Calculations on rutile GeO2 (space group P42/mnm) (-3.6% biaxial strain in the (001) plane, other dimensions held) with CHGNet 0.3.0 (machine-learned potential) yield an energy relative to the unstrained cell of 36.33 meV/atom and a mean in-plane stress, positive in tension of -17.87 GPa. With PET-OMAD-S (machine-learned potential), we obtain for CsCl-type RuSi (space group Pm-3m) (+0.75% uniaxial strain along [110]) an energy relative to the unstrained cell of 0.572 meV/atom and a uniaxial stress, positive in tension of 1.982 GPa. With DFT (LDA), we obtain for HfSiC₂ (space group P4̄m2, no. 115) (-1% uniaxial deformation along [100]) an energy relative to the unstrained cell of 1.117 meV/atom and a uniaxial stress, positive in tension of -2.858 GPa. With DFT-PBE, we obtain for MgGeN2 (space group R-3m) (-0.8% uniaxial strain along [0001]) an energy relative to the unstrained cell of 0.843 meV/atom and a uniaxial stress, positive in tension of -3.261 GPa. Calculations on CdCl₂ (cadmium(II) chloride) (space group R3̄m, no. 166) (+0.8% uniaxial deformation along [112̄0]) with PET-MAD-S 1.6+D3(BJ) (machine-learned potential) yield an energy relative to the unstrained cell of 0.250 meV/atom and a uniaxial stress, positive in tension of 0.387 GPa. Calculations on AlSb (aluminium antimonide) ((001) in-plane biaxial strain of +4.5%, no out-of-plane cell relaxation) with DFT-PBEsol yield an energy relative to the unstrained cell of 40.73 meV/atom and a mean in-plane stress, positive in tension of 4.469 GPa. With CHGNet 0.3.0 (machine-learned potential), we obtain for NaCl-type barium sulphide ((110) plane strained biaxially by -0.8%) an energy relative to the unstrained cell of 0.647 meV/atom and a mean in-plane stress, positive in tension of -0.407 GPa. With r²SCAN+rVV10, we obtain for graphite (C) (space group P63/mmc) (+0.5% biaxial strain in the (0001) plane) an energy relative to the unstrained cell of 1.514 meV/atom and a mean in-plane stress, positive in tension of 6.323 GPa. With PET-OMAD-S (machine-learned potential), we obtain for B2 AgCd (-2.4% uniaxial deformation along [111]) an energy relative to the unstrained cell of 4.910 meV/atom and a uniaxial stress, positive in tension of -3.810 GPa. Calculations on cubic scandium mononitride (+0.8% uniaxial deformation along [110]) with PET-MAD-S 1.6 (machine-learned potential) yield an energy relative to the unstrained cell of 0.818 meV/atom and a uniaxial stress, positive in tension of 3.010 GPa. With DFT-PBEsol, we obtain for InAl2PAs2 (space group P3m1) (-1.5% uniaxial strain along [1-100]) an energy relative to the unstrained cell of 1.620 meV/atom and a uniaxial stress, positive in tension of -1.438 GPa. With GFN1-xTB (tight binding), we obtain for α-elemental tin (space group Fd3̄m, no. 227) (-2% uniaxial deformation along [111]) an energy relative to the unstrained cell of 3.228 meV/atom and a uniaxial stress, positive in tension of -1.352 GPa. With DFT-PBEsol, we obtain for rhombohedral KNbO3 (space group R3m) (-2.25% biaxial strain in the (0001) plane, other dimensions held) an energy relative to the unstrained cell of 16.00 meV/atom and a mean in-plane stress, positive in tension of -9.099 GPa. With PET-OMAD-S (machine-learned potential), we obtain for B1 yttrium monosulphide ((001) plane strained biaxially by +0.8%) an energy relative to the unstrained cell of 2.028 meV/atom and a mean in-plane stress, positive in tension of 1.959 GPa. Calculations on Mg₂Si (dimagnesium silicide) (space group Fm3̄m, no. 225) (+1.5% uniaxial deformation along [001]) with r²SCAN+rVV10 yield an energy relative to the unstrained cell of 1.765 meV/atom and a uniaxial stress, positive in tension of 1.796 GPa. Calculations on zinc-blende boron nitride ((001) in-plane biaxial strain of +1%, no out-of-plane cell relaxation) with non-SCC DFTB (tight binding) yield an energy relative to the unstrained cell of 2.750 meV/atom and a mean in-plane stress, positive in tension of 6.778 GPa.